{"compound": "fcc Ir Σ3(112)[1-10] symmetrical tilt grain boundary with Cl solute", "system": "one solute atom per 0.72 nm²", "method": "GGA-PBEsol", "remark": "the same calculation in r2SCAN missed its lab check", "segregation energy at the preferred site with respect to the substitutional position in bulk Ir (negative = exothermic) [eV]": -1.61}